Crystal & Space group & System & Theory & Result \\
\hline
Ga$_{6}$P$_{4}$SbAs & C222 & fixed In$_{6}$P$_{4}$SbAs cell & r2SCAN meta-GGA & Voigt–Reuss–Hill shear modulus 32.70 GPa; VRH Young's modulus 64.14 GPa; Poisson's ratio from the Hill-averaged bulk and shear moduli -0.019; speed of sound (longitudinal, polycrystalline) 4.165 km s⁻¹; aggregate shear-wave velocity V$_{S}$ 2.973 km s⁻¹; Debye temperature derived from elastic moduli 317.0 K \\
lead cadmium tin sulfide (PbCdSn$_{2}$S$_{4}$) & Imma & - & DFT (PBEsol) & formation energy from the elements -0.5 eV/atom \\
Ag-In compound Ag$_{4}$In$_{3}$ & I4/mmm & at 5 gigapascals & DFT (PBEsol) & cell volume per atom 18 Å³ per atom \\
SrPbPCl & Pmm2 & - & HISS & threshold energy for strong absorption (10 per micrometer) 2.408 eV; reflectivity at 589 nm 24.15 %; n(589 nm) 2.928; Im(ñ) at 589 nm 0.106; n(193 nm) 1.156; Im(ñ) at 193 nm 1.384 \\